First-principles data

antipolar orthorhombic (Pbca) Hf0.5Zr0.5O2 doped with 6.25 cat.% Al, charge-compensated by oxygen vacancies on 1.56% of the O sites, stress-free, Hf15Zr15Al2O63 SQS supercell, one configuration; r²SCAN+rVV10; mean Bader charge on Al atoms 2.59 e; mean Bader charge on Hf atoms 2.73 e; mean Bader charge on Zr atoms 2.68 e; mean Bader charge on O atoms -1.37 e